{"formula": "tetragonal Cd3HgTl4Cl4", "sg": "I-42m, tetragonal", "xc": "HSE", "volume [Å³/atom]": 31.5}
{"formula": "orthorhombic Zn6SeTe5", "sg": "Pmm2, orthorhombic", "xc": "r²SCAN+rVV10", "volume [Å³/atom]": 27.1}